optB86b-vdW gives Ti2CSi in R-3m (remark: doubtful: it includes the strain energy of another functional's geometry) an enthalpy of formation of -0.8 eV per atom.

r2SCAN meta-GGA predicts that beta-disodium disulfide in P6₃/mmc (under biaxial strain of +2% in the (0001) plane) (remark: doubtful) has an orientationally averaged effective hole mass (harmonic average) of 1.056 m0.

HSE06@PBE predicts that AlGa₂As₃ in I4̄m2 (under biaxial strain of +2% in the (001) plane) has a theoretical smallest direct gap of 0.992 eV.

HSE03 gives CoIn₂Na₃O₆ in C2/m a theoretical energy gap of 3.9 eV.